Crystal, Space group, System, experimental value, Method, Remark, Calculated band gap [eV]
La2CH2, No. 119, -, -, vdW-DF-cx, -, 0.00
ZrSi3O8, No. 143, "+1.6% uniaxial strain along [0001], other dimensions held", -, HSE06@PBE, -, 6.71
ScB2As3, P-3m1, at 4.5 GPa, -, PBE+D3(BJ), -, 0.00
CoSb6Se2, No. 189, -, -, PBEsol, -, 0.00
SnSi3, No. 160, "+1.5% uniaxial strain along [11-20], other dimensions held", -, PW91, doubtful: so small a gap may close between the k-points, 0.07
GeSi2N4, No. 160, "+2.4% uniaxial strain along [1-100], other dimensions held", -, GFN1-xTB (tight binding), -, 2.40
MoSeTe, -, "atomically thin sheet, -1.2% biaxial strain in its plane", -, WC, -, 1.35
orthorhombic tridymite (SiO2), No. 20, +2.4% uniaxial strain along [100], "unstrained SiO2 (α-quartz, P3121): band gap = 8.9 eV", HSE06@PBE, -, 7.23
Mg5ZnO6, No. 65, at 8 GPa, -, PBEsol, -, 2.99
In2Ga2SSe3, No. 156, -, -, GW (G0W0@PBE), -, 1.30
LuNbSe6, No. 6, -, -, LDA, -, 0.00
WMo3S4Se4, No. 156, -, -, HSE06@PBE, -, 0.89